Computed values

monoclinic Al₂Ga₄SbPAs₄ (C2, no. 5) | DFT-PBEsol | formation energy referenced to the C2 phases of Ga₂AlPAs₂ and Ga₂AlSbAs₂ 3.950 meV atom⁻¹ | directionally averaged hole effective mass (harmonic mean) 0.125 m_e